compound, symmetry, functional, remark, E_f [eV atom⁻¹]
potassium iron sulfide (KFeS3), "R-3m, No. 166", r2SCAN, -, -0.52
ordered CaZr0.5Ti0.5O3, "P4/mmm, No. 123", PBEsol, -, -3.19
Hf3Si3N8, C2, PET-OMAD-S+D3(BJ) (machine-learned potential), -, -1.40
Rb2Na2AuBr2Cl, "P2/m, No. 10", LDA, -, -1.43
indium gallium copper oxide (InGaCuO4), "R3m, No. 160", MACE-MPA-0 (machine-learned potential), -, -1.48
intermetallic Ti2Au3, "Cmcm, No. 63", vdW-DF, doubtful: it includes the strain energy of another functional's geometry, -0.32
Mo2TiSe3Te3, P3m1, HSE06, doubtful: it includes the strain energy of another functional's geometry, -0.46
titanium palladium nickel germanide (TiPdNi2Ge2), "P4mm, No. 99", HSE06, -, -0.54